ordered In0.8Ga0.2Bi (R3m), (0001) biaxial strain, ε = +2.25%
functional: PBE+D3(BJ)
cell volume per atom: 38.7 A^3/atom

ScVSi2 (Pmn2_1), (001) biaxial strain, ε = -2%
functional: PBE
cell volume per atom: 15.0 A^3/atom

Ag2InVO5 (P4mm)
functional: PBE
cell volume per atom: 13.9 A^3/atom

Nb2Se5 (I4/mmm), at a pressure of 3 GPa
functional: RPBE
cell volume per atom: 38.4 A^3/atom